First-principles data

Task: estimate the r²SCAN result for InNb$_{4}$O$_{5}$F in P4/mmm, no. 123.
Answer: energy of formation -2.29 eV/atom